* pristine NiAl(110), surface Ni atom (bonded to 6 Al and 4 Ni, and to Cl and W of the adsorbate; level with the adsorbate-free surface's top heavy atom) beside intact adsorbed WCl6, at a coverage of 1.08/nm²: r2SCAN+rVV10 (remark: partly dissociated, with a bond stretched by over 18%; may be in another magnetic state; at best metastable, as a reacted form is lower) shortest bond length Ni-Al 2.48 Å, longest bond length Ni-Al 2.56 Å, shortest bond length Ni-Ni 2.78 Å, longest bond length Ni-Ni 2.87 Å, bond length Ni-Cl (to the adsorbate) 2.27 Å, bond length Ni-W (to the adsorbate) 3.07 Å
* amorphous InGaZnO_x (In/Ga/Zn molar ratio 2/3/1), O atom (bonded to 3 In and 1 Ga; 2.48 Å from the defect) at interstitial H (charge -1; as H on metal; nearest metals Ga at 1.7 Å, In at 2.2 Å, Ga at 2.8 Å, Zn at 2.9 Å and In at 3.0 Å): HSE06 on r2SCAN geometries (remark: such values missed their lab check; a learned potential made the glass; usually not the lowest form at this charge; includes a lasting rearrangement of the glass; the sign means little, as η is near 1) quadrupole coupling C_Q of ¹⁷O -2.29 MHz
* single interstitial Y atom in a-Ni50Zr50, relaxed from the largest voids, site-averaged: RPBE on r2SCAN geometries (remark: the same calculation in r2SCAN missed its lab check; a learned potential made the glass; single hops understate the barrier to diffusion) barrier of the easiest single hop 1.32 eV
* reaction Cu(dmap)2* → Cu(dmap)* + dmap* on Al-terminated θ-CuAl2(001) precovered with 16.4 H per nm², 1.83 nm² cell, dmap: 1-dimethylamino-2-propoxide: harmonic transition-state theory on optB88-vdW//rev-vdW-DF2 (remark: the same calculation in rev-vdW-DF2 missed its lab check on clean surfaces' barriers; the surface itself rearranges; a bond is so stretched that an adsorbate may be little more than its pieces; the layer rearranges into a higher form than its reference, and a lower one may exist; an adsorbed state may be short-lived; it may split as it lands; may include a further rebuilding of the surface; may be too fast, as any rise to the separated fragments isn't counted) log10 of the forward rate constant in s⁻¹ (200 °C) 13.0, log10 of the forward rate constant in s⁻¹ (300 °C) 13.0, log10 of the forward rate constant in s⁻¹ (400 °C) 13.0
* Si(OH)2-O Si-O bond of the ring Si(OH)2O(SiH2O) (a strained SiO2 cluster model) cleaved by HF with HCl in water, 3 additional explicit water molecules, 1 M preassociated etchant, associative pathway: r2SCAN-D4/SMD//B3LYP-D4 (remark: this method missed its lab check) Gibbs energy of the reactant complex relative to the separated reactants (25 °C) 12.4 kJ/mol, Gibbs energy of the first transition state relative to the separated reactants (Si-F forms, 25 °C) 23.6 kJ/mol, Gibbs energy of the product complex relative to the separated reactants (25 °C) -109.6 kJ/mol
* atomic O adsorbed on Ni-terminated δ-Ni2Si(100) (axes b < a < c) precovered with 5.7 CO per nm², lateral cell area: 1.05 nm²: rev-vdW-DF2 (remark: this method missed its lab check on clean surfaces) formation energy (against H2O(g) and H2(g)) -0.21 eV, change in adsorption energy from the clean surface (positive if weaker) 0.06 eV
* single interstitial Zn atom in a-Ta50C25N25, relaxed from the largest voids, site-averaged: RPBE on r2SCAN geometries (remark: not checked against measurements; a learned potential made the glass) solution energy (against bulk Zn) 1.07 eV
* Ni(acac)2 adsorbed on Ni/Si-terminated NiSi(111) precovered with 3.9 I per nm², 1.54 nm² cell, acac: acetylacetonate: RPBE//rev-vdW-DF2 (remark: the same calculation in rev-vdW-DF2 missed its lab check on clean surfaces) adsorption energy (negative if bound) 1.66 eV
* O2 Si1 (space group P42/mnm, no. 136), mode I cleavage on (001), rutile-type, interlayer spacing 1.33 Å at the cleavage plane, Si and O in the top layer of each surface: r2SCAN+rVV10 on r2SCAN geometries (remark: not checked against measurements) rigid work of separation (both faces together, unrelaxed) 10.14 J/m², peak traction (in rigid separation, estimated at r2SCAN's peak opening) 79.6 GPa
* Mo(NH3)(CO)5* decomposition to Mo(NH2)(CO)5* + H* over Mo/N-terminated β-Mo2N(001): harmonic transition-state theory on RPBE//rev-vdW-DF2 (remark: only an estimate, as no saddle converged) log10 of the forward rate constant in s⁻¹ (200 °C) -7.8, log10 of the forward rate constant in s⁻¹ (300 °C) -4.2, log10 of the forward rate constant in s⁻¹ (400 °C) -1.6, log10 of the backward rate constant in s⁻¹ (300 °C, per site at unit coverages) -3.4
* Al3 Sc1 (space group Pm-3m, no. 221), C(i)-V(Sc) associate: r2SCAN + defect scattering theory (remark: not checked against measurements; probably only metastable against splitting into two defects) residual resistivity in the dilute limit 21.4 μΩ cm per at.%
* reaction HfCp2(NH)* + H* → HfCp(NH)* + CpH* on Hf/N-terminated HfN(100): optB88-vdW//rev-vdW-DF2 (remark: the same calculation in rev-vdW-DF2 missed its lab check; an adsorbate's ring lies on the surface, and has nearly left its metal; the saddle is only one stage's, and another may be higher; the barrier may be far too high, as the path may not begin at the reactant's lowest pose; DFT didn't follow the whole path) activation barrier from the separately adsorbed reactants 2.01 eV